Simulation summary

[HSE03] VSn4Se10 [C2/m], 2D form, layer count 1: theoretical electronic band gap = 0.0 eV
[r²SCAN] InAl5Sb6 [Pm], neutral Sb vacancy (V_Sb) (site 5 of 6), pure-element reservoirs, 24-atom supercell: E_f = 3.8 eV
[r²SCAN] Ba8Pd3Cu [R-3m]: length of lattice vector a = 9.266 Å, unit-cell edge length c = 22.75 Å
[PET-MAD-S 1.6 (machine-learned potential)] Ge2Si [Pmm2], neutral Si vacancy (site 3 of 4), 48-atom cell, Si-rich: E_f = 3.2 eV
[PBEsol] Mg2CdZnO4 [Cm]: electron band mass = 0.21 m0
[r²SCAN] Au5Ag2In6Sb2 [P1], neutral Sb vacancy (10-fold site), 30-atom cell: average DOS within approximately ±0.4 eV of the Fermi level = 0.348 states/eV per atom
[HISS] Nb3IrPt2 (110) [P4/mmm], d_slab = 7.9 Å: average DOS within approximately ±0.2 eV of the Fermi level = 0.709 states/eV per atom
[r²SCAN] V3Ru5 (100) [Pbam], d_slab = 5.2 Å: average DOS within approximately ±0.2 eV of the Fermi level = 0.909 states/eV per atom
[PBEsol] Sc4PdCu2Ga (10-10) [R-3m], d_slab = 5.3 Å: E_vac − E_F = 3.5 eV
[PBEsol] Ti6NO2 [P-31m], neutral interstitial B atom (B_i), pure-element reservoirs, 27-atom supercell: E_f = -0.4 eV
[revTPSS] CoSb2O6 [P-31m], neutral Co-on-Sb antisite, 27-atom cell, from the pure elements (remark: not the ground state; doubtful: it includes the strain energy of another functional's geometry): E_f = 2.9 eV
[r²SCAN] K2VFCl4 [P4/mmm], substitutional Hf on the vanadium site (Hf_V), substitution level 1/4: average DOS within approximately ±0.4 eV of the Fermi level = 0.244 states/eV per atom, spin polarisation in the vicinity of the Fermi level = 100 %, cell spin magnetic moment = 7 Bohr magnetons, largest local spin magnetic moment μ_spin = 1.893 Bohr magnetons
[PBEsol] Pt3In [I4/mmm], (100) surface, 6.1 Å film: surface energy σ = 1.7 J/m²
[optPBE-vdW] Mg2Rh5CoB2 [P4/mbm], neutral Co vacancy (V_Co), pure-element reservoirs, 40-atom supercell (remark: doubtful: it includes the strain energy of another functional's geometry): E_f = 0.7 eV
[r²SCAN+D3(BJ)] TaWS3Te, substitutional Sb on the Te site (Sb_Te) in a sheet, substitution level 1/6 (remark: doubtful): E_vac − E_F = 5.8 eV
[PBEsol] LiSr4Nb3O12 [Im-3m] (remark: doubtful): directional harmonic mean hole mass ⟨1/m_h*⟩⁻¹ = 1.257 m0